Computed values

crystal & symmetry & theory & mean nearest-neighbour (NN) distance of lutetium for a coordination number of 7 [Å] \\
\hline
LuYO$_3$ & C2/m, no. 12 & r²SCAN & 2.344 \\